First-principles data

Task: estimate the hybrid DFT (HSE06) result for Mg3Hf2TiZr3Pd3 [Cmm2, #35].
Answer: density of states within about 0.4 eV of the Fermi level 0.461 states/eV per atom and energy of mixing from MgHfZrPd and MgTiZrPd in the P4mm structure 9.992 meV/atom

Q: What does DFT (r2SCAN) give for Ta3AlB8 [P6/mmm, #191]?
A: The density of states within about 0.4 eV of the Fermi level is 0.226 states/eV per atom.

Task: estimate the revTPSS result for La2W4SiGe3C2 [I4mm, #107] (uniaxial strain ε = +0.8% along [110]).
Answer: density of states within about 0.4 eV of the Fermi level 0.450 states/eV per atom

Task: estimate the DFT-LDA result for titanium monosilicide (TiSi) [Cmcm, #63].
Answer: density of states within about 0.4 eV of the Fermi level 0.438 states/eV per atom